Simulation summary

[r2SCAN with HSE06 band edges] ordered Ga0.875Al0.125As in F-43m, point defect Sb_Ga, ordered alloy, Wyckoff position 4a, coordinated by 4 As at an average distance of 2.46 Å (remark: such peaks were too low in GaN): PL peak position for radiative electron capture by the +2 charge state = 0.58 eV
[LAK with a full core hole on r2SCAN geometries] amorphous 1:4:1 indium-gallium-zinc oxide, O atom (of a hydroxyl; neighbours Ga at 2.08 Å (which has 5 O), In at 2.18 Å (5 O), In at 2.38 Å (6 O); H at 0.989 Å; 0.99 Å from the defect) at interstitial H (charge +1; as a hydroxyl; nearest metals Ga at 2.4 Å, Zn at 2.5 Å, In at 2.6 Å, In at 2.8 Å and Zn at 3.4 Å), broadening = 1 eV, energy calibrated to expt. ZnO peak (remark: such values missed their lab check; a learned potential made the glass): O K-edge absorption onset at a cross section of 0.25 Mb = 533.84 eV, E_centroid (O K-edge XAS, 528–548 eV) = 539.29 eV, position of the 1st of 2 absorption peaks at the O K edge = 536.3 eV, hν at the 2nd of 2 O K-edge absorption maxima = 539.6 eV
[harmonic transition-state theory on optB88-vdW//rev-vdW-DF2] the reaction SiH3Cl* → SiH2Cl* + H* on Si-terminated CoSi2(111) precovered with 9.9 Cl per nm², 1.12 nm² cell (remark: the same calculation in rev-vdW-DF2 missed its lab check on clean surfaces' barriers; the layer has a lower arrangement that the search missed; the surface itself rearranges; the layer rearranges into a higher form than its reference, and a lower one may exist; may include a further rebuilding of the surface; DFT didn't follow the whole path): decadic logarithm of the reactive sticking coefficient at 300 °C in the absence of blocking by the layer = -13.0
[HSE06 + one-dimensional multiphonon theory] tetragonal SrTiO3, point defect v_Ti, net spin moment: 1 μB for charge -3, 0 μB for charge -4 (remark: one charge is never the lowest (negative U); depends on the cell's size; may include a distortion of the host itself; such values missed their lab check badly, and real capture can be far faster): direct multiphonon electron capture cross-section at 300 K, charge state -3 = 3.4e-18 cm², direct multiphonon electron capture cross-section at 150 K, charge state -3 = 9.6e-19 cm², direct multiphonon electron capture cross-section at 450 K, charge state -3 = 8e-18 cm², electron capture coefficient C_n at 300 K by direct multiphonon capture, initial charge state -3 = 3.9e-11 cm³/s, thermal activation energy of σ_n near 300 K, electron capture at q = -3 = 0.06 eV
[LAK on r2SCAN geometries] amorphous GaZnO_x (Ga/Zn = 2/1), O atom (bonded to 3 Ga; 2.95 Å from the defect) at an O vacancy with one H 4.1 Å away (charge -1; as H on metal; the missing O was bonded to 2 Ga and 1 Zn; the metals nearest to the vacant site are Zn at 1.3 Å, Ga at 1.4 Å, Ga at 2.5 Å, Ga at 3.3 Å and Ga at 3.7 Å) (remark: such values missed their lab check; a learned potential made the glass; metals trap two of the electrons; includes a lasting rearrangement of the glass): ¹⁷O C_Q = 4.50 MHz
[optB88-vdW//rev-vdW-DF2] H2O2 on Cl-precovered Ir(111) (7.8 Cl/nm²), slab area 1.03 × 10⁻¹⁴ cm² per cell (remark: the same calculation in rev-vdW-DF2 missed its lab check on clean surfaces; the layer rearranges into a higher form than its reference, and a lower one may exist; the search may have missed a lower arrangement of the layer): adsorption energy E_ads (negative = bound) = -0.66 eV, shift in adsorption energy vs. the clean surface (positive if weaker) = 0.00 eV
[RPBE//rev-vdW-DF2] reaction Rh(EtCp)(CO)2* + O* → Rh(CO)2* + cyclo[C(CH2CH3)(O)CHCHCHCH]* on Rh(111) precovered with 7.6 O per nm², slab area 1.57 × 10⁻¹⁴ cm² per cell (remark: the layer rearranges into a higher form than its reference, and a lower one may exist; the layer has a lower arrangement that the search missed; the barrier may be too high, as the path starts above the reactants' lowest state; the search may have missed a lower arrangement of the layer; the path may rise further; the barrier may be too low, as DFT didn't follow the whole path; a lower path may have been missed; only an estimate, as no saddle converged): activation energy relative to the separately adsorbed reactants = 3.41 eV
[optB86b-vdW] a bilayer of GaSe-type GaInS2 (S-Ga-In-S from the bottom) on PtSe2 in AbC CbbC stacking, sites lettered from the bottom, anions in capitals, strained to a common lattice (remark: not checked against measurements; sensitive to the choice of valence shells): energy relative to AbC AccA stacking = 86.53 meV per unit cell, van der Waals gap (distance between facing atomic planes) = 3.750 angstrom
[PBEsol on HSE06 geometries] N2 O1 Si2 in Cmc21, substitutional vanadium impurity at the Si site, charge -1, spin 1, about C1 symmetry, nucleus: O with 1 Si at 1.59 Å and 1 V at 1.81 Å, 1.81 Å from the atom with the most spin: isotropic hyperfine parameter a for ¹⁷O = 4.89 MHz, A_dip(¹⁷O) (A∥ = A_iso + 2A_dip) = -0.85 MHz, ¹⁷O NQCC = -2.32 MHz, spin-up minus spin-down electron count in the atom's Voronoi cell = 0.024 electrons
[RPBE//rev-vdW-DF2] Cu(CH3C(O)CHC(CH2)O) adsorbed on Al/Cu-terminated η2-CuAl(001) (axes b < c < a) (remark: the same calculation in rev-vdW-DF2 missed its lab check): ΔE_f [Cu(s), CH4(g), H2O(g), H2(g) reference] = 5.37 eV
[r²SCAN] monoclinic Ga2O3, C_O–Hf_Ga pair, charge state -1, Ga site with 6 O neighbours at 1.94–2.08 Å and O site with 4 Ga neighbours at 1.87–2.08 Å (remark: such values missed their lab check): O 1s XPS binding energy shift from the pristine host (initial-state approximation, one atom 2.2 Å away from the defect center) = -0.47 eV, O 1s XPS binding energy shift from the pristine host (initial-state approximation, one atom 2.3 Å away from the defect center) = -0.86 eV, O 1s XPS binding energy shift from the pristine host (initial-state approximation, one atom 2.4 Å away from the defect center) = -0.20 eV, O 1s XPS binding energy shift from the pristine host (initial-state approximation, one atom 2.5 Å away from the defect center) = -0.41 eV, initial-state O 1s ΔBE referenced to the defect-free host (1 atom, distance to defect center 3.1 Å, algebraic minimum over 2 nonequivalent sites at that distance) = -1.00 eV, mean O 1s BE shift vs. defect-free bulk in the initial-state approximation (2 atoms 3.1 Å from the defect centre, higher-valued of 2 groups at this distance) = -0.50 eV
[DD-r2SCAN] Ge, Sb_Ge–H_i pair, lowest-energy structure taken separately for each charge: defect relaxation volume for q = 0 = 15.7 Å3, slope of the defect formation energy versus biaxial strain in the (001) plane (tensile positive) for charge state 0 = -94 meV/%, strain sensitivity of the defect formation energy under [110] uniaxial tensile stress, signed minimum over orientations (q = 0) = -57 meV/%, strain derivative of the defect formation energy for uniaxial stress along [110] (tensile strain positive), charge state 0, maximum over defect orientations = -35 meV/%
[r²SCAN] amorphous InZnO_x (In/Zn = 1/2), Zn atom (bonded to 4 O at 1.91 to 2.03 Å), defect-free, melt-quenched sample 5 (remark: such values missed their lab check; a learned potential made the glass): ⁶⁷Zn quadrupolar coupling constant C_Q = -18.6 MHz, EFG asymmetry parameter η = 0.56
[RPBE on rescaled r2SCAN geometries] excess boron atom in a-Al60Ti40, in one cell, at the highest saddle of the easiest endless path, with nearby atoms Ti 2.08, Al 2.10, Al 2.13, Ti 2.14, Ti 2.14 Å away, without zero-point energy (remark: not checked against measurements; a learned potential made the glass): E_perm per atom vs. α-rhombohedral B = 0.97 eV, activation energy for diffusion = 1.80 eV
[HSE] hexagonal La2O3, N_O–H_i pair, charge +1, spin 1/2, on the O site with 6 La at a mean 2.73 Å, about C1 symmetry, nucleus: H with 1 N at 1.03 Å and 3 La at 2.47 to 2.52 Å, part of the defect, 1.03 Å from the atom with the most spin (remark: this charge is never the stable one): isotropic ¹H HFCC a_iso = -47.8 MHz, ¹H anisotropic hyperfine constant b (A∥ = a + 2b) = 25.9 MHz, spin-up minus spin-down electron count in the atom's Voronoi cell = 0.059 electrons, s contribution to the site's PAW-sphere spin magnetisation = -0.012 electrons, local p-channel spin population (PAW-sphere projection) = 0.008 electrons
[r2SCAN + T-matrix] β-Si3N4 in P63/m, Mg on Si's site, neutral, 2 unpaired electrons (remark: not checked against measurements; leaves out scattering by the defect's spin or reorientation; this method makes the pure crystal's conductivity far too high; the force constants are rough; sensitive to a small gap between the defect's levels): minimum resonant phonon-scattering frequency, sharp or broad, from the phase shifts δ(ω) = 5.4 THz